crystal; case; theory; remark; log10 of the uptake rate on oxidised Mo over that on SiO2 (150 °C)
amorphous MoO3 with 4.1 OH per nm² (a model of molybdenum's native oxide) versus amorphous SiO2 with 4.1 OH per nm²; "initial uptake of HfCl4 after the inhibitor (dimethylamino)trimethylsilane (100 Pa; a layer with a one-molecule gap in each cell wherever it stays), precursor at 10 Pa"; transition-state theory on r2SCAN+rVV10 (no better than guessing on published processes); "this method missed its lab check on sticking probabilities; first steps on ideal surfaces, not a film's selectivity; one patch of a glass that a learned potential made; the slab has a lower form; this approach missed its lab check on selectivity; uptake on SiO2 may be too high; uptake on oxidised Mo is rough"; 1.5